Simulation summary

r2SCAN+rVV10 gives one tantalum atom on a suspended hexagonal BN single layer with one nitrogen monovacancy (remark: this method missed its lab check; a lower state that displaces an atom of the sheet isn't counted) a depth of the deepest binding site below the free-atom energy (positive if bound) of 4.88 eV, an energy relative to bulk Ta at its deepest site of 3.43 eV and a ΔE_min (ref. adatom on pristine sheet) of -4.07 eV.
r2SCAN + a Boltzmann size-effect model predicts that CuBe₂ (Fd-3m, No. 227) (no grain boundaries, completely diffuse surface scattering, orientation average) (remark: not checked against measurements; its bulk resistivity comes from a calculation that missed its lab check) has an electrical resistivity as a 5 nm thin film at 295 K of 15.8 uOhm cm, an electrical resistivity as a 10 nm thin film at 295 K of 10.7 uOhm cm, an electrical resistivity as a 20 nm thin film at 295 K of 7.87 uOhm cm and an electrical resistivity as a 50 nm thin film at 295 K of 5.94 uOhm cm.
DD-PBE0 on HSE06 geometries gives a Mg-on-Si substitution neighboring a missing O atom in low quartz (SiO₂) (charge -1, spin 1/2, about C1 symmetry, nucleus: Si with 3 O at 1.61 to 1.62 Å, with the most spin) a Voronoi spin population of the atom of 0.663 electrons.
scalar-relativistic LDA predicts that an isolated pair of neutral Sn and Os atoms (lowest electronic state found, relative to the separate atoms) (remark: not checked against measurements; lacks spin-orbit coupling, which matters here) has an interatomic potential energy U(r) at r = 1.8 Å of 4.232 eV, an interatomic potential energy U(r) at r = 2 Å of -2.040 eV and an interatomic potential energy U(r) at r = 2.2 Å of -4.355 eV.
HSE06 on r2SCAN+rVV10 geometries predicts that NaCl-type ZnO with Mg substituting 33.3% of the cations (fully relaxed, single Zn₃₂Mg₁₆O₄₈ SQS) (remark: this method missed its lab check) has a theoretical bandgap energy (counting any defect levels) of 3.54 eV.
HSE06 ΔSCF on r2SCAN geometries predicts that an O atom (neighbours Ga at 1.89 Å (which has 5 O), Ga at 1.92 Å (5 O), In at 2.13 Å (5 O); 2.59 Å from the defect) at an O vacancy holding one H (charge +1; as H on metal; the missing O was bonded to 3 In and 1 Ga; nearest metals Ga at 2.1 Å, In at 2.2 Å, In at 2.3 Å, In at 2.6 Å and Zn at 3.6 Å) in amorphous In-Ga-Zn oxide (In:Ga:Zn = 3:2:1) (remark: not checked against measurements; a learned potential made the glass; without the cell's charged background, about 0.2 eV higher per unit of positive charge) has an O 1s chemical shift in binding energy, referenced to the average of all O sites in the defect-free film of -0.18 eV.
ωB97M-V/SMD//B3LYP-D4 predicts that the aqueous oxidation of the Ge-Si bond of Ge(SiH3)(OH)2-SiH3 (a cluster model of SiGe) by H2O2 (3 further explicit waters, etchant at 1 mol/L, multistep oxidation) (remark: this method missed its lab check) has a reactant complex (RC) electronic energy relative to infinitely separated reactants of -47.6 kJ mol⁻¹, an electronic energy of TS1 (Si–O bond formation and 2 H transfers) relative to the separated reactants of 22.8 kJ mol⁻¹, an electronic energy of the first intermediate relative to the separated reactants (with the bond whole) of 17.2 kJ/mol, a TS2 electronic energy (Ge-Si bond breaks, vs. free reactants) of 18.0 kJ mol⁻¹, an electronic energy of the second intermediate relative to the separated reactants (with the bond broken and nothing in its place) of -32.4 kJ/mol and an electronic energy of the third transition state relative to the separated reactants (Ge-O forms, O-O breaks and 2 H transfers) of 15.2 kJ/mol.
r2SCAN+rVV10 gives the clean α-MoO₃(010) surface with an adsorbed W_6 cluster (unreacted adsorbed state) (remark: this method missed its lab check; an atom lies within the surface; rests on an intact structure that is metastable against reacting with the surface; the flat form may be barely stable, or a saddle; the flat form isn't level) an energy of the heaped or upright form less the flat-lying form of -1.37 eV.
r2SCAN+rVV10//rev-vdW-DF2 gives CH2NH adsorbed on Si-terminated NbSi2(10-12) (remark: the same calculation in rev-vdW-DF2 missed its lab check on binding energies) a ΔG of adsorption at 200 °C and a pressure of 10 Pa, harmonic adsorbate model of -0.73 eV, a ΔG of adsorption at 300 °C and a pressure of 10 Pa, harmonic adsorbate model of -0.45 eV and a ΔG of adsorption at 400 °C and a pressure of 10 Pa, harmonic adsorbate model of -0.18 eV.
RPBE ΔSCF on r2SCAN+rVV10 geometries gives a Hf atom (bonded to 4 F, and to 2 O of the surface) of intact adsorbed HfF4 on Mo(110)-(2×1) with 0.5 ML of O in threefold hollow sites (adsorbed at a surface density of 0.89 × 10¹⁴ per cm²) (remark: its lab check passed, but had no case like this; its calibration, in a metal, may not carry over; less sure for a transition metal in a compound) a Hf 4f7/2 binding energy (referenced to the Fermi level, calibrated to one measured line) of 16.87 eV.
PBE0-D3(BJ) on r2SCAN+rVV10 geometries predicts that one H2 molecule in ZrO₂ (amorphous) (closest guest–host pair H···O at 1.65 Å, in one cell's bottleneck centred 1.32 Å from the nearest atom of the glass without the guest) (remark: not checked against measurements; a learned potential made the glass; bonds of the glass change; for the intact gas, which may also react with the glass; the gas reacts beyond the saddle; a lower path may be missing) has a permeation energy barrier ΔE_perm (top of the easiest pathway through the glass, with the free gas as zero) of 2.23 eV and an energy barrier for diffusion along the easiest path through the glass (highest point minus lowest-energy site) of 2.21 eV.
PBE0-D3(BJ)//ωB97X-D3(BJ) predicts that dissociative electron attachment to gas-phase ScCl₃(C₂H₄) producing ScCl₃⁻ and C₂H₄ (remark: not checked against measurements) has a thermochemical threshold Eth(0 K) of -1.03 eV.
harmonic transition-state theory on RPBE//rev-vdW-DF2 predicts that the reaction Ti(CH3CH(CH3)O)3(NH)* → Ti(CH3CH(CH3)O)2(NH)* + CH3CH(CH3)O* on N/Ti-terminated TiN(100) has a log10(kf/s⁻¹) at 200 °C of -0.8, a log10(kf/s⁻¹) at 300 °C of 1.6, a log10(kf/s⁻¹) at 400 °C of 3.3 and a log10 of the reverse rate coefficient in s⁻¹ per surface site at 300 °C, for unit coverages of the reacting species of 1.9.
HSE06 predicts that Te_Se in free-standing monolayer 1T-SnSe₂ has a preferred charge state when the Fermi level lies at the middle of the band gap of 0.00 e, a highest thermodynamically stable charge state of 2 e and a lower end of the range of stable charges of 0.00 e.
LAK on r2SCAN geometries predicts that an In atom (bonded to 6 O at 2.10 to 2.61 Å) in a-InGaZnO (In:Ga:Zn = 3:1:1) (defect-free, melt-quenched sample 3) (remark: such values missed their lab check, which had only other elements; a learned potential made the glass; the sign means little, as η is near 1) has a C_Q (e²qQ/h) of ¹¹⁵In of 145 MHz.
r2SCAN+rVV10 predicts that perovskite (SrHfO₃)_8 containing 1 Sr-site La and 1 O-site N (lowest in energy of the configurations tested, no applied stress, space group Pm, referred to pseudocubic axes a ≤ b ≤ c) (remark: this method missed its lab check) has an a-axis soft-mode frequency of 216 cm^-1, an ω_soft (E ∥ b) of 216 cm^-1, a soft TO mode frequency for E ∥ c of 133 cm^-1, a fraction of the a-axis ionic permittivity due to the soft mode of 0.17, a relative contribution of the soft mode to the lattice dielectric constant along b of 0.16 and a relative contribution of the soft mode to the lattice dielectric constant along c of 0.19.